211 MAX phase Ti₂AlC, fluorine-on-carbon substitution, substitution level 1/8 by r2SCAN meta-GGA -> a-axis lattice constant 3.049 Å, c lattice constant 13.71 Å, average distance from the dopant site to its 6 nearest neighbors 2.212 Å, per-atom volume change ΔV/V_0 -0.435 %
(110) VWGe₄ surface in P4/mmm, 6.9 Å thick layer by DFT (PBEsol) -> electronic density of states near the Fermi level (within about 0.2 eV) 0.793 states/eV per atom, degree of spin polarisation around E_F -13.68 %, maximum atom-resolved spin moment 1.116 μ_B
HfRuPdGa in I-4m2, neutral gallium antisite on the palladium site, 32-atom supercell, referenced to the pure elements by HSE06 hybrid DFT (remark: doubtful: it includes the strain energy of another functional's geometry) -> E_f 2.2 eV
HfTeSe₄ in P2/m, freestanding sheet, 2L by LAK -> electron effective mass 0.19 mₑ
HfZr₂Pt₃Al₃ in Amm2 by r2SCAN meta-GGA -> cell volume per atom 18 Å³ per atom
Rh₄NiIn₅ in P4/mmm by HSE06 hybrid DFT -> calculated band-gap energy 0.0 eV
ScHfIrCo in F-43m, neutral iridium antisite on the hafnium site, 32-atom supercell, referenced to the pure elements by r2SCAN+rVV10 (remark: doubtful: it includes the strain energy of another functional's geometry) -> E_f 2.1 eV
Hf₅Ti₂C₇ in C2/m by HSE12 -> electronic density of states near the Fermi level (within about 0.4 eV) 0.090 states/eV per atom